Simulation summary

With RPBE//rev-vdW-DF2, we obtain for the surface reaction RuH2_ads + H_ads → RuH_ads + H2_ads on Al-terminated RuAl(100) (remark: this method puts whole depositions too far uphill) a surface reaction energy ΔE, each adsorbate in its own cell of 1.12 eV.
Calculations on the band of the C-H stretch of CH bonded to two C and Hf (5 modes per cell) at the reacting site after the step O-Hf(C5H5)(NMe2)2* → O-HfH(C5H5)(NMe2)* + MeN=CH2 (earlier: HfCp(NMe2)3 binds at O-H and loses NMe2 as HNMe2) on α-cristobalite SiO2(101) with 4.9 single silanols per nm² (1.6 nm² cell) with PBEsol (remark: such values missed their lab check in r2SCAN+rVV10; the product may have lower forms) yield an intensity-weighted mean harmonic frequency of 3159 1/cm.
Calculations on interstitial H at the P core of the 90° Shockley partial in InP in F-43m (Burgers vector 1/6⟨112⟩, line along ⟨110⟩, glide plane (111), core structure: glide set, with the double-period reconstruction, one defect per 16.7 Å of line) with r2SCAN yield a nearest-neighbor distance of H in bulk, q = +1 of 1.42 Å and a Löwdin charge of H in the bulk, charge state +1 of -0.02 e.
Calculations on the gas-phase ion-pair formation e⁻ + GaMe2(nBu) → GaMe(nBu)⁺ + CH3⁻ + e⁻ with B2GP-PLYP-D3(BJ)//ωB97X-D3(BJ) (remark: not checked against measurements) yield a thermochemical threshold at 0 K of 8.76 eV.
With PBE0-D3(BJ), we obtain for the gas-phase reaction Zr(NEtMe)4 + H2S → Zr(NEtMe)3(SH) + HNEtMe an absolute value of the TS imaginary frequency of 262 1/cm, a length of the S-H bond being cleaved at the first-order saddle point of 1.473 Å, a length of the Zr-N bond being cleaved at the first-order saddle point of 2.163 Å, a d(N-H) of the forming bond in the transition state of 1.589 Å and a d(Zr-S) of the forming bond in the transition state of 3.343 Å.
Calculations on Al(CH3CH(CH2)CH3)Br2/Al3Ta(110) (Al-terminated) with optB88-vdW//rev-vdW-DF2 (remark: the same calculation in rev-vdW-DF2 missed its lab check) yield an energy of adsorption (negative = exothermic) of -2.25 eV and a formation energy (reference phases: Al(s), HBr(g), CH4(g), H2(g)) of -2.10 eV.
Calculations on the reaction BH3* + Cl* → BH2* + HCl* on Ir(111) with optB88-vdW//rev-vdW-DF2 (remark: the same calculation in rev-vdW-DF2 missed its lab check; only an estimate, as no saddle converged; the top lies below the separated reactants or products) yield an Ea relative to separately adsorbed reactants of 1.06 eV.
With PBEsol + dilute-defect thermodynamics, we obtain for dinickel silicide in Pnma (0.2 at.% excess Si) (remark: the same calculation in r2SCAN missed its lab check on diffusion in compounds) a Q_eff for Ni vacancy-mediated diffusion, ∥ b, 300 °C (E_f + Em) of 1.16 eV, a Q_eff for Si vacancy-mediated diffusion, ∥ b, 300 °C (E_f + Em) of 4.66 eV, a total effective activation energy Qb for diffusion parallel to the b axis by the Ni antisite/vacancy defect pair at 300 °C, sum of formation and migration terms of 7.03 eV, a total effective activation energy Qb for diffusion parallel to the b axis by the Si antisite/vacancy defect pair at 300 °C, sum of formation and migration terms of 1.26 eV, an effective activation energy for diffusion via Ni interstitials along the b axis at 300 °C (formation + migration) of 4.42 eV and an effective activation energy for diffusion via Si interstitials along the b axis at 300 °C (formation + migration) of 3.53 eV.